compound	symmetry	case	method	result
SrLaAgZn	P4mm	-	r²SCAN	La 5d electron count per atom (filled states) 2.7; occupied La 5d band centre relative to E<sub>F</sub> -1.63 eV; La 4f electron count per atom (filled states) 0.2; occupied La 4f band centre relative to E<sub>F</sub> -1.20 eV; Ag 4d electron count per atom (filled states) 9.8; occupied Ag 4d band centre relative to E<sub>F</sub> -4.97 eV
La<sub>4</sub>Re<sub>6</sub>O<sub>19</sub> (lanthanum rhenium oxide)	No. 197	-	r²SCAN	magnetization M 0.00 Bohr magnetons per atom
HfTiSb (hafnium titanium antimonide)	No. 62	-	r²SCAN	density of states at the Fermi level with spin-orbit coupling 0.54 per eV per atom
intermetallic Hf<sub>3</sub>Ni<sub>3</sub>Bi<sub>4</sub>	No. 220	-	r²SCAN	Hf 5d electron count per atom (filled states) 3.0; DOS-weighted average of E − E<sub>VBM</sub> over occupied Hf 5d states -2.30 eV; Ni 3d electron count per atom (filled states) 8.9; DOS-weighted average of E − E<sub>VBM</sub> over occupied Ni 3d states -1.99 eV; Bi 6s electron count per atom (filled states) 1.7; DOS-weighted average of E − E<sub>VBM</sub> over occupied Bi 6s states -11.38 eV
intermetallic Cr<sub>3</sub>PdPt<sub>12</sub>	No. 123	-	r²SCAN	absolute value of the spin moment μ<sub>S</sub> at the Pd site (SOC included) 0.23 μB
intermetallic Pd<sub>4</sub>Pt<sub>4</sub>Ga	No. 139	-	r²SCAN	formation energy per atom -0.24 eV atom⁻¹
AgScS<sub>2</sub> (silver scandium sulfide)	No. 156	-	HSE06	calculated E<sub>g</sub>^dir 3.08 eV; calculated E<sub>g</sub> (with SOC) 2.54 eV
K<sub>3</sub>CeAc<sub>2</sub>O<sub>6</sub> (potassium cerium actinium oxide)	No. 12	-	r2SCAN+U	splitting between the top valence band and the next same-spin band 2.72 eV; absolute energy difference between the majority- and minority-spin VBMs 2.74 eV
Heusler Ni2HfAl	Fm-3m	-	r²SCAN	density of states at the Fermi level 0.67 per eV per atom
Ir2DySi2	P4/nmm, tetragonal	-	r²SCAN	formation energy per atom -1.16 eV atom⁻¹
BaCa<sub>2</sub>Si<sub>6</sub> (barium calcium silicide)	No. 71	-	r²SCAN	imaginary part of the interband dielectric function at 3 eV 14; imaginary part of the interband dielectric function at 5 eV 8.2
Ba<sub>2</sub>Ca<sub>2</sub>Bi<sub>2</sub>Se (barium calcium bismuth selenide)	No. 139	-	r2SCAN+rVV10 shifted to the HSE06 gap	RI (long-wavelength limit) 3.11; ε<sub>∞</sub> 9.69; index of refraction n for 589 nm light 3.84; optical anisotropy Δn in the long-wavelength limit 0.172; double refraction for 589 nm light 0.095; lowest photon energy with direct absorption coefficient α<sub>dir</sub> ≥ 1 μm⁻¹ 1.02 eV
intermetallic Ti<sub>5</sub>Bi	No. 189	-	r²SCAN	absorption cross section per unit volume of a small sphere in water from 400 to 700 nm 13 μm²/μm³; absorption cross section per unit volume of a small sphere in water from 700 to 1350 nm 4.0 μm²/μm³
Rb3Pb2Br3Cl4	Imm2	-	r2SCAN+rVV10	Pb–Cl nearest-neighbor distance 2.76 Å; Pb–Br nearest-neighbor distance 2.94 Å; Rb–Cl nearest-neighbor distance 3.16 Å; Rb–Br nearest-neighbor distance 3.49 Å
intermetallic Pd<sub>2</sub>Cu<sub>5</sub>Ag	No. 139	-	r²SCAN	Pd 4d electron count per atom (filled states) 9.5; occupied Pd 4d band centre relative to E<sub>F</sub> -2.77 eV; Cu 3d electron count per atom (filled states) 9.8; occupied Cu 3d band centre relative to E<sub>F</sub> -2.38 eV; Ag 4d electron count per atom (filled states) 9.8; occupied Ag 4d band centre relative to E<sub>F</sub> -5.12 eV
intermetallic Ti<sub>2</sub>Rh<sub>3</sub>Pd<sub>3</sub>	No. 47	-	r²SCAN	reflectivity at 450 nm 67 %; reflectivity at 550 nm 67 %; reflectivity at 633 nm 64 %; reflectivity at 650 nm 64 %
Pb4TeBr6	Cm	-	r2SCAN+rVV10	DOS-weighted average of E − E<sub>VBM</sub> over occupied Te 5p states -0.90 eV; Br 4p electron count per atom (filled states) 5.4; DOS-weighted average of E − E<sub>VBM</sub> over occupied Br 4p states -2.43 eV
Ca<sub>5</sub>TaN<sub>5</sub> (calcium tantalum nitride)	No. 57	-	r²SCAN	energy above the convex hull 0.0 meV/atom; cohesive energy 5.16 eV atom⁻¹; D<sub>calc</sub> 4.20 g/cm3; heat of formation with spin-orbit effects included -1.311 eV atom⁻¹
Sc2PtGa3	Pmm2	-	r²SCAN	unscreened plasma frequency 4.45 eV; r.m.s. Fermi speed 5.30 ×10⁵ m/s; ρλ 14.2 ×10⁻¹⁶ Ω m²; minimum plasma energy ħω_p 2.74 eV; ħω_p (max) 6.03 eV; electrical resistivity times electron mean free path (ρ·λ) for transport along the best axis 8.19 ×10⁻¹⁶ Ω m²
CdCsBr$_{2}$F	#123	-	r2SCAN+rVV10	mean atomic volume 27.8 A^3/atom
Sc4PdZn2Al	R-3m	-	r²SCAN	mean atomic volume 18.5 A^3/atom
MnSc$_{3}$C$_{4}$	#71	-	r²SCAN	highest spin moment in any atom-centred sphere 2.56 μB
SrNiRu<sub>2</sub>O<sub>8</sub> (strontium nickel ruthenium oxide)	No. 12	-	r2SCAN+U	magnitude of C<sub>Q</sub>(Ni) 9.49 MHz; frequency of the uppermost Ni NQR line 4.75 MHz; electric field gradient V<sub>zz</sub> at Ru 4.77 ×10²¹ V/m²; EFG asymmetry parameter η at the Ru site 0.20; magnitude of C<sub>Q</sub>(Ru) 53.1 MHz; frequency of the uppermost Ru NQR line 15.8 MHz
intermetallic NdGa<sub>2</sub>Al<sub>2</sub>	No. 139	-	r²SCAN	wavelength of the reflectance dip 390 nm; dip reflectivity R<sub>dip</sub> 56 %
YCuF<sub>6</sub> (yttrium copper fluoride)	No. 148	-	r²SCAN	splitting between the top valence band and the next same-spin band 0.00 eV
inverse weberite ZnFeF<sub>5</sub>·2H<sub>2</sub>O	-	-	r2SCAN+U	electric field gradient V<sub>zz</sub> at Zn -4.21 ×10²¹ V/m²; EFG asymmetry parameter η at the Zn site 0.29; magnitude of C<sub>Q</sub>(Zn) 12.4 MHz; frequency of the uppermost Zn NQR line 3.67 MHz; electric field gradient V<sub>zz</sub> at Fe 2.57 ×10²¹ V/m²; EFG asymmetry parameter η at the Fe site 0.19
Rb3RuOF5	I4mm	99Ru Mössbauer spectrum	r²SCAN	Ru isomer shift δ (vs. Ru metal) -0.43 mm/s; Ru quadrupole coupling constant 0.50 mm/s; electric field gradient V<sub>zz</sub> at Ru 6.44 ×10²¹ V/m²; EFG asymmetry parameter η at the Ru site 0.00
B<sub>2</sub>BaSe<sub>6</sub>Si	No. 1	-	r²SCAN	shear modulus 25.3 GPa; Young's modulus (Y) 63.0 GPa; Poisson's coefficient ν 0.25; D<sub>calc</sub> 4.80 g/cm3; B 40.9 GPa; universal anisotropy factor A<sub>U</sub> 1.2
intermetallic PdPtBi<sub>4</sub>	No. 123	-	r2SCAN+rVV10	imaginary part of the interband dielectric function at 3 eV 12; imaginary part of the interband dielectric function at 5 eV 8.8
intermetallic Pd<sub>4</sub>CuAu<sub>4</sub>	No. 139	-	r²SCAN	average Bader charge of Pd 0.02 e; average Bader charge of Cu 0.43 e; average Bader charge of Au -0.13 e
KNaPtH6	P312	-	r²SCAN	formation energy per atom -0.38 eV atom⁻¹
La8Au2In	C2/m	-	r²SCAN	In 5s electron count per atom (filled states) 1.2; occupied In 5s band centre relative to E<sub>F</sub> -5.22 eV; In 5p electron count per atom (filled states) 2.2; occupied In 5p band centre relative to E<sub>F</sub> -1.29 eV